DFT results

| crystal | symmetry | system | method | calculated energy gap [eV] | measured |
|---|---|---|---|---|---|
| zinc-blende SiGe | F-43m | +1.8% shear strain between [110] and [001] | r2SCAN | 0.68 | Si0.5Ge0.5 (alloy, amorphous): optical gap = 1.43 eV (film, hydrogenated a-Si,Ge:H, about 50 at.% Ge, magnetron sputtered, Tauc plot) |